With PBEsol + dilute-defect thermodynamics, we obtain for the Ni vacancy in orthorhombic NiAl$_{3}$ in Pnma (remark: the same calculation in r2SCAN missed its lab check on diffusion in compounds) an effective formation energy at 300 °C in the stoichiometric crystal of 1.05 eV, an apparent activation energy of defect formation at 300 °C for a 0.2 at.% Al excess of 0.00 eV and an apparent activation energy of defect formation at 300 °C for a 0.2 at.% Ni excess of 1.84 eV. Calculations on a Zr self-interstitial in orthorhombic AlZr in Cmcm (in an open site, not as a dumbbell, lowest such form found) with r2SCAN + dilute-defect thermodynamics (remark: not checked against measurements; uses lower magnetic states in which it wasn't relaxed) yield an effective formation energy at 300 °C in the stoichiometric crystal of 3.90 eV, an apparent activation energy of defect formation at 300 °C for a 0.2 at.% Al excess of 4.58 eV and an apparent activation energy of defect formation at 300 °C for a 0.2 at.% Zr excess of 3.22 eV. Calculations on a Si self-interstitial in hexagonal Ti$_{5}$Si$_{3}$ in P6$_{3}$/mcm (in an open site, not as a dumbbell, lowest such form found) with RPBE + dilute-defect thermodynamics (remark: not checked against measurements) yield an effective formation energy at 300 °C in the stoichiometric crystal of 1.46 eV, an apparent activation energy of defect formation at 300 °C for a 0.2 at.% Si excess of 0.00 eV and an apparent activation energy of defect formation at 300 °C for a 0.2 at.% Ti excess of 2.38 eV. Calculations on an Al self-interstitial in cubic AlRu in Pm$\bar{3}$m (Al-Al dumbbell on Al's site, oriented about ⟨110⟩) with RPBE + dilute-defect thermodynamics (remark: not checked against measurements; uses lower magnetic states in which it wasn't relaxed) yield an effective formation energy at 300 °C in the stoichiometric crystal of 5.19 eV, an apparent activation energy of defect formation at 300 °C for a 0.2 at.% Al excess of 4.66 eV and an apparent activation energy of defect formation at 300 °C for a 0.2 at.% Ru excess of 5.72 eV. Calculations on hafnium antisite on the silicon site paired with silicon interstitial in orthorhombic HfSi$_{2}$ in Cmcm (lowest such form found) with PBEsol + dilute-defect thermodynamics (remark: not checked against measurements) yield an effective formation energy at 300 °C in the stoichiometric crystal of 6.19 eV, an apparent activation energy of defect formation at 300 °C for a 0.2 at.% Hf excess of 4.54 eV and an apparent activation energy of defect formation at 300 °C for a 0.2 at.% Si excess of 7.02 eV. Calculations on the Al vacancy in cubic LiAl$_{3}$ in Pm$\bar{3}$m with PBEsol + dilute-defect thermodynamics (remark: the same calculation in r2SCAN missed its lab check on diffusion in compounds) yield an effective formation energy at 300 °C in the stoichiometric crystal of 0.97 eV, an apparent activation energy of defect formation at 300 °C for a 0.2 at.% Al excess of 0.99 eV and an apparent activation energy of defect formation at 300 °C for a 0.2 at.% Li excess of 0.96 eV. With RPBE + dilute-defect thermodynamics, we obtain for the Al vacancy in rhombohedral MoAl$_{5}$ in R$\bar{3}$c (site of multiplicity 12 and symmetry 3.) (remark: the same calculation in r2SCAN missed its lab check on diffusion in compounds) an effective formation energy at 300 °C in the stoichiometric crystal of 0.96 eV, an apparent activation energy of defect formation at 300 °C for a 0.2 at.% Al excess of 1.09 eV and an apparent activation energy of defect formation at 300 °C for a 0.2 at.% Mo excess of 0.59 eV. With r2SCAN + dilute-defect thermodynamics, we obtain for the Rh vacancy in orthorhombic RhSi in Pnma (remark: this method missed its lab check on diffusion in compounds) an effective formation energy at 300 °C in the stoichiometric crystal of 2.16 eV, an apparent activation energy of defect formation at 300 °C for a 0.2 at.% Rh excess of 3.77 eV and an apparent activation energy of defect formation at 300 °C for a 0.2 at.% Si excess of 0.67 eV. With r2SCAN + dilute-defect thermodynamics, we obtain for the Ti vacancy in orthorhombic TiSi$_{2}$ in Cmcm (remark: this method missed its lab check on diffusion in compounds) an effective formation energy at 300 °C in the stoichiometric crystal of 0.90 eV, an apparent activation energy of defect formation at 300 °C for a 0.2 at.% Si excess of 0.00 eV and an apparent activation energy of defect formation at 300 °C for a 0.2 at.% Ti excess of 2.57 eV. With r2SCAN + dilute-defect thermodynamics, we obtain for the Al vacancy in tetragonal CaAl$_{4}$ in I4/mmm (site of multiplicity 4 and symmetry -4m2) (remark: this method missed its lab check on diffusion in compounds) an effective formation energy at 300 °C in the stoichiometric crystal of 0.73 eV, an apparent activation energy of defect formation at 300 °C for a 0.2 at.% Al excess of 0.92 eV and an apparent activation energy of defect formation at 300 °C for a 0.2 at.% Ca excess of 0.16 eV. With RPBE + dilute-defect thermodynamics, we obtain for the Sc vacancy in orthorhombic ScSi in Cmcm (remark: the same calculation in r2SCAN missed its lab check on diffusion in compounds) an effective formation energy at 300 °C in the stoichiometric crystal of 1.94 eV, an apparent activation energy of defect formation at 300 °C for a 0.2 at.% Sc excess of 3.88 eV and an apparent activation energy of defect formation at 300 °C for a 0.2 at.% Si excess of 0.62 eV. Calculations on the Co vacancy in cubic CoSi$_{2}$ in Fm$\bar{3}$m with PBEsol + dilute-defect thermodynamics (remark: the same calculation in r2SCAN missed its lab check on diffusion in compounds) yield an effective formation energy at 300 °C in the stoichiometric crystal of 0.72 eV, an apparent activation energy of defect formation at 300 °C for a 0.2 at.% Co excess of 1.31 eV and an apparent activation energy of defect formation at 300 °C for a 0.2 at.% Si excess of 0.38 eV. With RPBE + dilute-defect thermodynamics, we obtain for an Al self-interstitial in tetragonal Al$_{3}$Ru$_{2}$ in I4/mmm (Al-Al dumbbell on Al's site, oriented about ⟨010⟩) (remark: not checked against measurements; uses lower magnetic states in which it wasn't relaxed) an effective formation energy at 300 °C in the stoichiometric crystal of 4.82 eV, an apparent activation energy of defect formation at 300 °C for a 0.2 at.% Al excess of 4.12 eV and an apparent activation energy of defect formation at 300 °C for a 0.2 at.% Ru excess of 5.54 eV.